First-principles data

1. As2Pd3S6 (P-3m1): HSE06 with spin-orbit coupling Eg,dir − Eg (HSE06+SOC) 0.34 eV, SOC-induced band gap narrowing (HSE06) 0.00 eV
2. PbPo2Sn (R-3m): HSE06 with spin-orbit coupling Eg,dir − Eg (HSE06+SOC) 0.13 eV, SOC-induced band gap narrowing (HSE06) 0.12 eV, HSE06 band gap without SOC 0.18 eV
3. LaTe2Tl (Fm-3m): HSE06 with spin-orbit coupling Eg,dir − Eg (HSE06+SOC) 0.27 eV, SOC-induced band gap narrowing (HSE06) 0.14 eV
4. cubic antiperovskite BiCa3N: HSE06 with spin-orbit coupling Eg,dir − Eg (HSE06+SOC) 0.00 eV, SOC-induced band gap narrowing (HSE06) 0.42 eV
5. ZnIn2As2Te (Cc): HSE06 with spin-orbit coupling Eg,dir − Eg (HSE06+SOC) 0.00 eV, SOC-induced band gap narrowing (HSE06) 0.18 eV
6. BiLiS2 (P-3m1): HSE06 with spin-orbit coupling Eg,dir − Eg (HSE06+SOC) 0.03 eV, SOC-induced band gap narrowing (HSE06) 0.71 eV